Calculated properties

We ran CCSD(T)//ωB97X-D3(BJ) on N–OH bond cleavage in gas-phase N(OH) (remark: not checked against measurements) and found that its bond strength (BDE, 0 K) is 2.92 eV. We ran r2SCAN+rVV10 on an O atom (in ClMoO2; bonded to Mo; one of 2 alike) of the adsorbed product of the step O-H* + MoO2Cl2 → O-MoO2Cl* + HCl on GaAs(110) slab with each top Ga terminated by a single OH and each top As by a single H (areal coverage of 0.74 per square nanometer) (remark: the surface is metastable, as it has a lower form; the product may have lower forms) and found that its interatomic distance between bonded O and Mo atoms is 1.70 angstrom and its perpendicular height above the outermost heavy atom of the adsorbate-free substrate is 1.3 angstrom.